With rev-vdW-DF2 on r²SCAN+rVV10 geometries, we obtain for one HCl molecule on free-standing monolayer h-BN with a triangular 16-atom hole (ten B and six N) whose 12 rim atoms are replaced by O (the relaxed defect's faces differ, one named the top side) (remark: r2SCAN+rVV10 missed its lab check on the few such cases measured; partly strain, at r2SCAN+rVV10's lattice constant) a permeation barrier measured from the upper-side physisorbed state of 0.098 eV.

With r²SCAN on r²SCAN+rVV10 geometries, we obtain for a C atom (in C5H7O2, which has no bond to the surface; bonded to 3 H and C; one of 2 alike) of reacted acetylacetone (enol) (split into C5H7O2 (with no bond to the surface) and H (on N)) on (10-10)-oriented GaN whose outermost Ga atoms each carry one NH2 and whose outermost N atoms each carry one H (at a coverage of 1.01/nm²) (remark: other products may be lower) a ground-state Bader charge of C of -0.07 e, a Bader charge on C in the core-hole state, including the charge of the hole of -1.12 e and a Bader electrons gained by the adsorbate upon core-hole creation (overestimates the charge transfer) of 0.09.

With r²SCAN, we obtain for a Ga atom (bonded to 3 O and 1 H; to 4 O without the defect; 1.85 Å from the defect) at an O vacancy holding one H (charge +1; as H on metal; the missing O was bonded to 2 Ga and 1 Zn; nearest metals Ga at 1.8 Å, Ga at 1.9 Å, Zn at 2.2 Å, Ga at 2.9 Å and Zn at 3.4 Å) in amorphous indium gallium zinc oxide with an atomic ratio of In:Ga:Zn = 1:3:2 (remark: such values missed their lab check; a learned potential made the glass; the sign means little, as η is near 1) a C_Q(⁷¹Ga) of -38.3 MHz and an electric-field-gradient (EFG) asymmetry η of 0.96.

Calculations on CH3CH(CH3)OH* → CH3C(CH3)OH* + H* on Ru(0001) already carrying 2.0 × 10¹⁴ CH2CHCHCH2/cm² (1.02 nm² surface supercell) with harmonic transition-state theory on optB88-vdW//rev-vdW-DF2 (remark: the same calculation in rev-vdW-DF2 missed its lab check on clean surfaces' barriers; any barrier to entering the layer is left out; may be too fast, as any rise to the separated fragments isn't counted) yield a log10 of the unblocked reaction probability per gas-surface encounter at 300 °C (no blocking by the layer) of -5.1.

Calculations on the non-polar Pbcn phase of HfO2 with 6.25% of the cations replaced by Al and 6.25% by V (0 GPa, Hf28Al2V2O64 quasirandom supercell, single configuration) with r²SCAN+rVV10 (remark: not checked against measurements) yield a shortest pseudocubic lattice parameter of 4.855 Å, a middle pseudocubic lattice parameter of 5.136 Å and a longest pseudocubic lattice parameter of 5.647 Å.

With r²SCAN+rVV10, we obtain for the reaction La-O + HF → La-F + H-O of one molecule with one La-O bond in amorphous La2Hf2O7 network (reacting bond 2.28 Å, picked for a low product, attacked La CN(O) = 7, leaving O CN(La) = 3, angles to the bond 91°/147°, in the product) (remark: a learned potential made the glass; other bonds change too; the molecule falls apart with no barrier) a Bader charge on La at the site of attack of 2.17 e, a Bader charge on the leaving O atom of -1.33 e, a Bader charge of the fluorine from the molecule of -0.82 e and an AIM charge on the hydrogen atom being transferred of 0.57 e.

With HSE06 ΔSCF, we obtain for an added F atom (bonded to 1 C at 1.42 Å; 0.5 Å into the amorphous SiO2 from the interface at the C face (000-1) of 4H-SiC) at a C dangling bond (backed by three Si) with added F (charge 0; 0.2 Å into the 4H-SiC from the interface at the C face (000-1) of 4H-SiC) in a stack of SiO2/4H-SiC (polar faces) (remark: atoms' shifts narrowly missed their lab check; one small model of the interface) a F 1s core-electron binding energy (CEBE) from the 4H-SiC VBM, with one-line calibration to experiment of 684.18 eV.

Calculations on an O atom (bonded to 1 In and 2 Ga at 1.85 to 2.16 Å) in amorphous In-Ga-Zn oxide (In:Ga:Zn = 1:4:1) (defect-free, quenched sample 8) with LAK on r²SCAN geometries (remark: such values missed their lab check; a learned potential made the glass) yield a C_Q(¹⁷O) of 5.06 MHz.